DFT results

- orthorhombic Ga1 In1 S3 [Cmc21], (010)-plane biaxial strain: +1.5%, cell clamped out of plane: rVV10 energy relative to the unstrained structure 4.218 meV/atom, average in-plane stress (σ_xx + σ_yy)/2 (tensile > 0) 1.888 GPa
- In3Cr2NiO6 [C2/m]: r2SCAN+rVV10 (remark: not the ground state) net magnetic moment μ 0.59 μ_B/atom
- tetragonal Nb1 Si1 Y1 [P4/nmm]: OFR2 density of states within about 0.2 eV of the Fermi energy 1.038 states/eV per atom
- hexagonal Cu3 Pt2 Sr1 [P6/mmm]: DFT-r2SCAN lowest optical phonon frequency at Γ (imaginary shown as negative) 71.99 cm⁻¹
- tetragonal Si1 Ti1 Zn2 [P4/mmm], under biaxial strain of -2% in the (001) plane: DFT-r2SCAN out-of-plane strain normal to (001) 1.239 %
- Li2Hg2PSb [R3m], -1.5% uniaxial strain along [1-100], other dimensions held: BLYP density of states within about 0.2 eV of the Fermi energy 0.098 states/eV per atom
- orthorhombic Al2 As2 Ga1 Sb1 [Imm2], under biaxial strain of +1.2% in the (010) plane: ωB97X theoretical E_g (direct) 5.875 eV
- orthorhombic Cd2 Hg2 Mg1 Te5 [Imm2]: r2SCAN+rVV10 (remark: doubtful: it includes the strain energy of another functional's geometry) formation energy per atom -0.46 eV atom⁻¹
- orthorhombic As2 Mg1 Sr2 [Cmc21]: DFT-PBEsol formation energy per atom -1.08 eV atom⁻¹
- monoclinic Cd3 F1 I2 P1 [Pm]: DFT-PBEsol volume per atom 31.7 A^3/atom
- hexagonal K1 Li1 S1 [P-6m2]: WC formation energy per atom -1.28 eV atom⁻¹
- Ga3AlAsSb3 [Cm], on the lattice of Ga3AlPSb3: DFT-r2SCAN avg. NN distance r_NN 2.536 Å, ⟨d_NN⟩ (As site, 4-fold coordination) 2.484 Å